Simulation summary

* InAl<sub>5</sub>As<sub>3</sub>Sb<sub>3</sub> (P3m1): sX-LDA calculated smallest direct gap 0.658 eV
* ordered CdS<sub>0.2</sub>Te<sub>0.8</sub> (I-4m2): HSE06 calculated smallest direct gap 1.452 eV
* RbNaAg2Te2 (P-3m1): HSE06 calculated smallest direct gap 1.270 eV
* AlGa<sub>2</sub>AsO<sub>7</sub> (Cm), in the AlGa<sub>2</sub>PO<sub>7</sub> lattice: WC calculated smallest direct gap 3.555 eV
* Mg2ZrO4 (C2/m): HSE06 calculated smallest direct gap 5.580 eV
* SrAl2S4 (I422), on the lattice of BaAl2S4: HSE06 calculated smallest direct gap 4.810 eV
* AlGeP (P3m1), on the lattice of AlSiP: HSE06 calculated smallest direct gap 2.019 eV
* HfSiC<sub>2</sub> (Pmc2<sub>1</sub>), (001) in-plane biaxial strain of -1.2%: B3LYP calculated smallest direct gap 1.438 eV
* LiZrPdIn (F-43m): mTASK calculated smallest direct gap 1.577 eV
* Li<sub>2</sub>O (P4<sub>2</sub>/mnm), (001) in-plane biaxial strain of +1%: LDA (VWN) calculated smallest direct gap 3.343 eV
* ordered InP<sub>0.5</sub>As<sub>0.5</sub> (P2<sub>1</sub>/m): r²SCAN calculated smallest direct gap 0.534 eV
* MgCd4S2Te3 (R3m): EV93 calculated smallest direct gap 0.740 eV